formula, space group, method, magnitude of the Sb quadrupole coupling constant [MHz], highest-frequency Sb NQR line [MHz]
Ni₄InSb, "Cmcm, No. 63", r²SCAN, 82.5, 23.3